{"formula": "the gas-phase ion-pair formation e⁻ + Ta(NtBu)(NEtMe)3 → Ta(NtBu)(NEtMe)2⁻ + NEtMe⁺ (rearranged) + e⁻", "xc": "r2SCAN-D4//ωB97X-D3(BJ)", "remark": "not checked against measurements", "thermochemical onset at 0 K [eV]": 8.68}
{"formula": "gas-phase DEA reaction WF2Cl + e⁻ → WF2⁻ + Cl", "xc": "ωB97M-V//ωB97X-D3(BJ)", "remark": "not checked against measurements; a ground state's spin is unsure", "thermochemical onset at 0 K [eV]": 2.87}
{"formula": "gas-phase dissociative electron attachment e⁻ + SiMe(NEt2) → SiMe⁻ + NEt2", "xc": "ωB97M-V//ωB97X-D3(BJ)", "remark": "not checked against measurements", "thermochemical onset at 0 K [eV]": 3.31}
{"formula": "the gas-phase dissociative electron attachment e⁻ + AlMe2(nBu) → AlMe2⁻ + nBu", "xc": "r2SCAN-D4//ωB97X-D3(BJ)", "remark": "not checked against measurements", "thermochemical onset at 0 K [eV]": 2.33}
{"formula": "the gas-phase dissociative ionization e⁻ + TiCpMe → TiMe + Cp⁺ + 2 e⁻", "xc": "B2GP-PLYP-D3(BJ)//ωB97X-D3(BJ)", "remark": "not checked against measurements", "thermochemical onset at 0 K [eV]": 12.63}
{"formula": "the gas-phase ion-pair formation e⁻ + Rh(Me-amd)(CO) → Rh(CO)⁺ + Me-amd⁻ + e⁻", "case": "Me-amd: N,N'-dimethylacetamidinato", "xc": "PBE0-D3(BJ)//ωB97X-D3(BJ)", "remark": "not checked against measurements", "thermochemical onset at 0 K [eV]": 9.32}
{"formula": "gas-phase ion-pair process e⁻ + PO(OH)2 → PO(OH)⁺ + OH⁻ + e⁻", "xc": "PBE0-D3(BJ)//ωB97X-D3(BJ)", "remark": "not checked against measurements", "thermochemical onset at 0 K [eV]": 11.71}
{"formula": "gas-phase dissociative electron attachment e⁻ + Ta(NtBu)(OH) → Ta(NtBu) + OH⁻", "xc": "r2SCAN-D4//ωB97X-D3(BJ)", "remark": "not checked against measurements", "thermochemical onset at 0 K [eV]": 3.66}
{"formula": "gas-phase dissociative electron attachment e⁻ + Cu(hfac)(vtms) → Cu(hfac)⁻ + SiMe3(vinyl)", "case": "hfac: hexafluoroacetylacetonato, vtms: vinyltrimethylsilane", "xc": "B2GP-PLYP-D3(BJ)//ωB97X-D3(BJ)", "remark": "not checked against measurements", "thermochemical onset at 0 K [eV]": 0.52}
{"formula": "electron-impact cracking of Ti(NH2)2 gas to Ti(NH2)⁺ + NH2 + 2e⁻", "xc": "r2SCAN-D4//ωB97X-D3(BJ)", "remark": "not checked against measurements", "thermochemical onset at 0 K [eV]": 10.36}
{"formula": "gas-phase dissociative ionization e⁻ + Ru(Me-amd)(CO) → Ru(CO)⁺ + Me-amd + 2 e⁻", "case": "Me-amd: N,N'-dimethylacetamidinato", "xc": "r2SCAN-D4//ωB97X-D3(BJ)", "remark": "not checked against measurements", "thermochemical onset at 0 K [eV]": 11.16}
{"formula": "gas-phase dissociative electron attachment e⁻ + HfBr(NMe2)3 → HfBr(NMe2)2 + NMe2⁻", "xc": "B2GP-PLYP-D3(BJ)//ωB97X-D3(BJ)", "remark": "not checked against measurements", "thermochemical onset at 0 K [eV]": 3.87}
{"formula": "the gas-phase dissociative electron attachment e⁻ + GeMe3(CH2tBu) → GeMe3⁻ + CH2tBu", "xc": "ωB97M-V//ωB97X-D3(BJ)", "remark": "not checked against measurements", "thermochemical onset at 0 K [eV]": 2.10}
{"formula": "gas-phase reaction e + SiHFCl → SiHCl + F⁺ + 2e", "xc": "ωB97M-V//ωB97X-D3(BJ)", "remark": "not checked against measurements", "thermochemical onset at 0 K [eV]": 22.40}
{"formula": "gas-phase DEA reaction SiOI + e⁻ → SiO⁻ + I", "xc": "PBE0-D3(BJ)//ωB97X-D3(BJ)", "remark": "not checked against measurements", "thermochemical onset at 0 K [eV]": 0.57}
{"formula": "the gas-phase dissociative ionization e⁻ + IrH(PF3) → Ir(PF3)⁺ + H + 2 e⁻", "xc": "ωB97M-V//ωB97X-D3(BJ)", "remark": "not checked against measurements; unsure, as CCSD(T) disagrees; includes a large, rough spin-orbit shift", "thermochemical onset at 0 K [eV]": 10.84}
{"formula": "gas-phase dissociative electron attachment e⁻ + 1-C4F8 → C2F5⁻ + C2F3", "case": "parent molecule: octafluoro-1-butene", "xc": "ωB97M-V//ωB97X-D3(BJ)", "remark": "not checked against measurements", "thermochemical onset at 0 K [eV]": 2.69}
{"formula": "gas-phase dissociative electron attachment e⁻ + n-C6H14 → nBu⁻ + C2H5", "case": "parent molecule: hexane", "xc": "PBE0-D3(BJ)//ωB97X-D3(BJ)", "remark": "not checked against measurements", "thermochemical onset at 0 K [eV]": 3.74}
{"formula": "gas-phase ion-pair formation e⁻ + Nb(NtBu)F2 → NbF2⁻ + NtBu⁺ (rearranged) + e⁻", "xc": "r2SCAN-D4//ωB97X-D3(BJ)", "remark": "not checked against measurements", "thermochemical onset at 0 K [eV]": 10.30}
{"formula": "the gas-phase dissociative ionization e⁻ + TaCl3I → TaCl2I⁺ + Cl + 2 e⁻", "xc": "r2SCAN-D4//ωB97X-D3(BJ)", "remark": "not checked against measurements", "thermochemical onset at 0 K [eV]": 11.76}
{"formula": "gas-phase ion-pair formation e⁻ + CH2(SiMe3)2 → (CH3)2SiCH2Si(CH3)3⁺ (rearranged) + CH3⁻ + e⁻", "case": "parent molecule: bis(trimethylsilyl)methane", "xc": "r2SCAN-D4//ωB97X-D3(BJ)", "remark": "not checked against measurements", "thermochemical onset at 0 K [eV]": 9.46}
{"formula": "gas-phase dissociative ionization e⁻ + AlMe2(hfac) → AlMe2⁺ + hfac + 2 e⁻", "case": "hfac: hexafluoroacetylacetonato", "xc": "r2SCAN-D4//ωB97X-D3(BJ)", "remark": "not checked against measurements", "thermochemical onset at 0 K [eV]": 12.14}
{"formula": "gas-phase ion-pair formation e⁻ + MoF5(SMe) → MoF5⁻ + SMe⁺ + e⁻", "xc": "r2SCAN-D4//ωB97X-D3(BJ)", "remark": "not checked against measurements", "thermochemical onset at 0 K [eV]": 7.93}
{"formula": "gas-phase dissociative ionization e⁻ + IrCp(OH2) → IrCp⁺ + H2O + 2 e⁻", "xc": "PBE0-D3(BJ)//ωB97X-D3(BJ)", "remark": "not checked against measurements; a ground state's spin is unsure", "thermochemical onset at 0 K [eV]": 7.32}
{"formula": "the gas-phase dissociative electron attachment e⁻ + AlMe2(tBu) → AlMe(tBu) + CH3⁻", "xc": "r2SCAN-D4//ωB97X-D3(BJ)", "remark": "not checked against measurements", "thermochemical onset at 0 K [eV]": 3.36}
{"formula": "gas-phase ion-pair process e⁻ + Co(CO)(NO)(PF3) → Co(CO)(NO)⁺ + PF3⁻ + e⁻", "xc": "PBE0-D3(BJ)//ωB97X-D3(BJ)", "remark": "not checked against measurements", "thermochemical onset at 0 K [eV]": 8.93}
{"formula": "gas-phase dissociative ionization e⁻ + PH2(NEt2) → PH2 + NEt2⁺ (rearranged) + 2 e⁻", "xc": "PBE0-D3(BJ)//ωB97X-D3(BJ)", "remark": "not checked against measurements", "thermochemical onset at 0 K [eV]": 7.78}
{"formula": "the gas-phase dissociative ionization e⁻ + RuCpEt(CO) → RuEt(CO)⁺ (rearranged) + Cp + 2 e⁻", "xc": "PBE0-D3(BJ)//ωB97X-D3(BJ)", "remark": "not checked against measurements; a ground state's spin is unsure", "thermochemical onset at 0 K [eV]": 11.04}
{"formula": "gas-phase dissociative ionization e⁻ + HfCpCl3 → HfCpCl2⁺ + Cl + 2 e⁻", "xc": "ωB97M-V//ωB97X-D3(BJ)", "remark": "not checked against measurements", "thermochemical onset at 0 K [eV]": 11.78}
{"formula": "W(CO)4⁻ formation through loss of neutral C2H4 in DEA to gaseous W(C2H4)(CO)4", "xc": "PBE0-D3(BJ)//ωB97X-D3(BJ)", "remark": "not checked against measurements", "thermochemical onset at 0 K [eV]": -0.22}
{"formula": "gas-phase dissociative electron attachment e⁻ + Hf(NH2)2(NMe2)2 → Hf(NH2)(NMe2)2 + NH2⁻", "xc": "B2GP-PLYP-D3(BJ)//ωB97X-D3(BJ)", "remark": "not checked against measurements", "thermochemical onset at 0 K [eV]": 3.95}
{"formula": "gas-phase dissociative electron attachment e⁻ + InMe2(CF3) → InMe(CF3) + CH3⁻", "xc": "B2GP-PLYP-D3(BJ)//ωB97X-D3(BJ)", "remark": "not checked against measurements", "thermochemical onset at 0 K [eV]": 2.69}